Simulation summary

Formula	Symmetry	Case	Method	θ$_{CW}$ (HSE06, fit to magnetic configurations) [K]	measured
Mg$_2$VO$_3$	P$\bar{3}$m1	transition: Néel	HSE06 fit to orders	-1640	-
ErMnO3	Pnma	transition: Curie	HSE06 fit to orders	17	ErMnO3 (hexagonal, P63cm): Curie-Weiss temperature = -10.5 K (rare-earth sublattice, Curie-Weiss fit below the Mn Néel temperature TN1)